RuTcCl6 (space group P-31m) by r2SCAN+rVV10 -> calculated Eg 0.50 eV
Cs2PdSb2 (space group Cmcm) by HSE06 with spin-orbit coupling -> calculated Eg 1.28 eV
triclinic AlIn₂I₇ (space group P1) by hybrid DFT (HSE06) -> calculated Eg 3.08 eV
Mn2Ni3Ge3 (space group P63/mcm) by DFT (r2SCAN) -> calculated Eg 0.00 eV
hexagonal B₂O₃ (space group P6₁) by r2SCAN0 -> calculated Eg 11.00 eV [experimental value: B2O3 (α, hexagonal, P3121): band gap = 9.0 eV]
tetragonal Al₂AgLiS₄ (space group I-4) by r2SCAN+rVV10 -> calculated Eg 3.28 eV
monoclinic Fe₂NaO₃ (space group Cm) by r2SCAN+U -> calculated Eg 0.00 eV
tetragonal AlCsSiS₄ (space group I-4) by GW (G₀W₀@r2SCAN) -> calculated Eg 5.78 eV
tetragonal Tl₃Li₂Cs₃Br₁₂ (space group P-4m2) by r2SCAN+rVV10 -> calculated Eg 0.98 eV
trigonal Bi₂O₃ (space group P-3m1) by DFT (PBE) -> calculated Eg 1.14 eV [experimental value: Bi2O3 (cubic): band gap = 2.9 eV (300 K, approximate)]
tetragonal Ni₂Th₉As₉ (space group I4/mmm) by DFT (r2SCAN) -> calculated Eg 0.00 eV
monoclinic AlCuPN₃ (space group P2₁) by r2SCANh -> calculated Eg 3.14 eV